Simulation summary

Crystal; Symmetry; System; Method; q_Bader(Na) at the transition state [e]; m_Na at the TS [μ_B]; Defect relaxation volume in the saddle-point configuration [Å³]; Nearest sodium-carbon distance at the transition state [Å]
hafnium monocarbide; Fm-3m; Na diffusing by the vacancy mechanism, on Hf's site, paired with a vacancy of Hf; r²SCAN; 0.80; 0; 8.7; 2.40